BaW2O6 (space group C2/m), element: Ba; r2SCAN, harmonic; frequency of the lowest-lying optic mode at the Brillouin-zone centre (r²SCAN, imaginary taken as negative) 83 cm-1; highest zone-centre mode frequency from r²SCAN, neglecting LO–TO splitting 769 cm-1; r2SCAN frequency of the softest cell-doubling mode (imaginary shown as negative) 34 cm-1; frequency of the leading phonon instability in r²SCAN (negative, 0 if no mode is unstable) 0 cm-1; maximum phonon frequency (r2SCAN) 802 cm-1; ⟨ωph⟩ (r2SCAN) 361 cm-1
Hf3SiC (space group Cmcm), element: C; r2SCAN, harmonic; frequency of the lowest-lying optic mode at the Brillouin-zone centre (r²SCAN, imaginary taken as negative) 96 cm-1; highest zone-centre mode frequency from r²SCAN, neglecting LO–TO splitting 634 cm-1; r2SCAN frequency of the softest cell-doubling mode (imaginary shown as negative) 57 cm-1; frequency of the leading phonon instability in r²SCAN (negative, 0 if no mode is unstable) 0 cm-1; maximum phonon frequency (r2SCAN) 636 cm-1; ⟨ωph⟩ (r2SCAN) 249 cm-1